Crystal	Symmetry	Method	Remark	Energy of formation [eV/atom]
Sr$_2$LuFeO$_6$	Fm$\bar{3}$m	DFT-r2SCAN	not the ground state	-2.8
FePtAl$_2$	P4/mmm	DFT (LDA)	-	-0.8
Cd3HgS2Se2	R3m	DFT (LDA)	-	-0.5
Li4SrAs2	R-3m	DFT-PBEsol	-	-0.9
monoclinic indium germanate	-	vdW-DF-cx	-	-1.6
ordered Ta$_{1.5}$Nb$_{0.5}$WAg	Pmm2	vdW-DF-cx	doubtful: it includes the strain energy of another functional's geometry	0.2
ordered In$_{1.5}$Ga$_{1.5}$AsBi$_2$	Pmm2	TPSS	doubtful: it includes the strain energy of another functional's geometry	0.0
YNiGe$_2$	Amm2	DFT-PBEsol	-	-0.4
Ru$_2$IrAg	Pmmm	PET-OMAD-S (machine-learned potential)	-	0.4
LiCu2VSe4	P-42m	r2SCAN+SOC	-	-0.8
Nb$_2$AlN	R$\bar{3}$m	DFT-r2SCAN	-	-0.7
InAl$_4$N$_2$P$_3$	R3m	r2SCAN+rVV10	-	-0.6
Ti$_3$InZn$_2$	P4/mmm	DFT (LDA)	-	-0.2
Cs2ThI4Br2	C2/m	DFT-PBEsol	-	-1.7
Y$_2$ZnNiB$_2$N$_2$	P$\bar{4}$m2	DFT-HSE06	doubtful: it includes the strain energy of another functional's geometry	-1.0
Mg$_3$Y$_4$Al	P4/mmm	optB86b-vdW	-	-0.2